Simulation summary

- Al5MoTi6 (Cmmm): DFT (r2SCAN) cell volume per atom 15.9 Å³/atom
- O6Pt2Sn (C2/m): HSE06+D3 calculated bandgap energy 3.28 eV
- ordered ReS0.5Se1.5 (P3m1): r2SCAN+D3(BJ) electronic density of states near the Fermi level (within about 0.2 eV) 0.939 states/eV per atom
- Ir3AgCu4 (Cm), +1% biaxial strain in the (001) plane: hybrid DFT (HSE06) electronic density of states near the Fermi level (within about 0.2 eV) 0.741 states/eV per atom
- GeSi8Sn3 (Cm), -2.25% uniaxial strain along [001]: DFT (LDA) electronic density of states near the Fermi level (within about 0.4 eV) 0.107 states/eV per atom, strain energy per atom 3.967 meV/atom, σ (uniaxial, tension positive) -2.359 GPa
- AsBiSe2Te (R-3m): mBEEF (remark: doubtful: it includes the strain energy of another functional's geometry) ΔH_f -0.08 eV atom⁻¹
- GeHf3Si5 (C2): HSE12 calculated bandgap energy 0.00 eV
- CuF8Sr2 (C2/m), on the lattice of Ca2CuF8: DFT (PBEsol) magnetic moment 0.09 Bohr magnetons per atom
- Cl2HgNO3Rb (P63/mmc): CAM-B3LYP calculated smallest direct gap 8.387 eV
- Pd7Rh2 (Fmmm): AM05 (remark: doubtful) magnetic moment 0.31 Bohr magnetons per atom
- InIr7 (Fm-3m): DFT (r2SCAN) cell volume per atom 14.7 Å³/atom
- CsPF4 (C2): hybrid DFT (HSE06) calculated bandgap energy 5.94 eV
- Ba2O9SrTi3 (Cm), +1.5% shear strain between [001] and [100]: PET-OMat-S+D3(BJ) (machine-learned potential) strain energy per atom 0.977 meV/atom, shear stress 1.612 GPa
- BiK4Na2Sb (P-6m2), -3.6% uniaxial strain along [1-100]: revTPSS cell volume per atom 38.7 Å³/atom
- PbTaW2 (Ama2): vdW-DF-cx electronic density of states near the Fermi level (within about 0.2 eV) 0.492 states/eV per atom
- CuHfO3 (R-3): MS2 electronic density of states near the Fermi level (within about 0.2 eV) 0.627 states/eV per atom, electron spin polarization in an energy window around E_F -100 %, maximum atom-resolved spin moment 0.684 μB
- Ge2NiTa2 (C2/m): DFT (r2SCAN) electronic density of states near the Fermi level (within about 0.2 eV) 0.219 states/eV per atom
- SeSnTe (C2/m), +0.5% biaxial strain in the (100) plane: OFR2 (remark: doubtful: the average over energy may be far from the value at the Fermi level itself, and can even change the other way) electronic density of states near the Fermi level (within about 0.2 eV) 0.423 states/eV per atom
- P2Sc3Ti (P63/mmc), at 6 GPa: vdW-DF2 electronic density of states near the Fermi level (within about 0.4 eV) 0.892 states/eV per atom
- copper(I) selenide (Cu2Se) (P-3m1): r2SCAN+rVV10 electronic density of states near the Fermi level (within about 0.2 eV) 0.416 states/eV per atom
- PdNb2Se6 (C2/m), -1.5% biaxial strain in the (100) plane, other dimensions held: rVV10 electronic density of states near the Fermi level (within about 0.2 eV) 0.212 states/eV per atom, strain energy per atom 4.328 meV/atom, average in-plane stress (σ_xx + σ_yy)/2 (tensile > 0) -2.042 GPa
- CoSiTi (Pnma), -1.6% biaxial strain in the (001) plane: DFT (PBEsol) electronic density of states near the Fermi level (within about 0.4 eV) 0.767 states/eV per atom, strain energy per atom 6.947 meV/atom, average in-plane stress (σ_xx + σ_yy)/2 (tensile > 0) -5.366 GPa
- MnRu4Sn3 (I4/mmm): PBEsol+DMFT largest long-lived d-shell local moment in the paramagnetic state 3.698 μB, maximum equal-time d-shell moment 3.842 μB
- SbGaO3 (Pnma): MS-PBEl strong-absorption onset (α = 10 μm⁻¹) 2.785 eV, optical reflectivity at a wavelength of 589 nm 23.30 %, n at 589 nm 2.867, extinction coefficient at 589 nm 0.001, n at 193 nm 2.168, extinction coefficient at 193 nm 1.801